compound & space group & functional & result \\
\hline
cesium silver magnesium fluoride (Cs$_{2}$AgMg$_{2}$F$_{7}$) & I4/mmm, no. 139 & r2SCAN shifted to the HSE06 gap & direct absorption onset at α = 1 μm⁻¹ 6.30 eV; theoretical absorption onset relative to the band gap 0.80 eV; direct absorption onset at α = 10 μm⁻¹ 7.62 eV; optical absorption coefficient for vertical transitions at a wavelength of 589 nm 0.00 per μm; η$_{max}$ of an ideal 0.5 μm thick solar cell (direct transitions only) 0.0 % \\
Ti-V-Rh compound Ti$_{2}$VRh$_{9}$ & P4/mmm, no. 123 & DFT-r2SCAN & C$_{abs}$/V of a small sphere in water (400–700 nm) 6.2 μm²/μm³; C$_{abs}$/V of a small sphere in water (700–1350 nm) 2.4 μm²/μm³ \\